DFT results

We ran r2SCAN shifted to the HSE06 gap on NpGd6O12 in R-3 and found that its refractive index for 589 nm light polarised normal to the c axis is 2.11 and its refractive index for 589 nm light polarised parallel to the c-axis is 2.05.
We ran r2SCAN+rVV10 shifted to the HSE06 gap on C30H30Gd2N2O16 in P-1 and found that its n at 589 nm along the indicatrix axis 44° from the crystallographic c axis is 1.73, its refractive index at 589 nm nearly normal to the bc plane is 1.76 and its index of refraction at 16° to the b-axis for a wavelength of 589 nm is 1.79.
We ran r2SCAN shifted to the HSE06 gap on Ta2Si2O12S in Cc and found that its refractive index at 589 nm nearly normal to the bc plane is 1.71, its real part of the refractive index for E ∥ b at 589 nm is 1.74 and its n at 589 nm along the indicatrix axis 8° from the crystallographic c axis is 1.75.
We ran r2SCAN shifted to the HSE06 gap on Sc4Y2S9 in P-3c1 and found that its refractive index for 589 nm light polarised normal to the c axis is 2.70 and its refractive index for 589 nm light polarised parallel to the c-axis is 2.71.
When Ga7BN8 in Cm is calculated with r2SCAN shifted to the HSE06 gap, the refractive index at 589 nm nearly normal to the ab plane is 2.28, the real part of the refractive index for E ∥ b at 589 nm is 2.29 and the refractive index at 589 nm in a direction 3° from the a axis is 2.31.
We ran r2SCAN+rVV10 shifted to the HSE06 gap on CeRbTeSe in R3m and found that its refractive index for 589 nm light polarised normal to the c axis is 2.37 and its refractive index for 589 nm light polarised parallel to the c-axis is 2.22.
When Ti3Mn5Ca5Sr3O24 in P1 is calculated with r2SCAN+U shifted to the HSE06 gap, the refractive index at 589 nm in a direction 3° from the a axis is 2.63, the index of refraction at 17° to the b-axis for a wavelength of 589 nm is 2.68 and the n at 589 nm along the indicatrix axis 17° from the crystallographic c axis is 2.70.
We ran r2SCAN+rVV10 shifted to the HSE06 gap on Nb3SI4Br3 in P3m1 and found that its refractive index for 589 nm light polarised normal to the c axis is 2.77 and its refractive index for 589 nm light polarised parallel to the c-axis is 2.89.
When Rb3OsO5 in Cmcm is calculated with r2SCAN shifted to the HSE06 gap, the index of refraction for a-polarized light (589 nm) is 2.21, the real part of the refractive index for E ∥ b at 589 nm is 1.85 and the refractive index for 589 nm light polarised parallel to the c-axis is 1.82.
We ran r2SCAN shifted to the HSE06 gap on HfSrN2 in P4/nmm and found that its refractive index for 589 nm light polarised normal to the c axis is 2.51 and its refractive index for 589 nm light polarised parallel to the c-axis is 2.60.
We ran r2SCAN+rVV10 shifted to the HSE06 gap on Ba2TeS in R3m and found that its refractive index for 589 nm light polarised normal to the c axis is 2.38 and its refractive index for 589 nm light polarised parallel to the c-axis is 2.48.
We ran r2SCAN+U shifted to the HSE06 gap on Fe2Sr3TeO9 in P-3c1 and found that its refractive index for 589 nm light polarised normal to the c axis is 2.13 and its refractive index for 589 nm light polarised parallel to the c-axis is 2.09.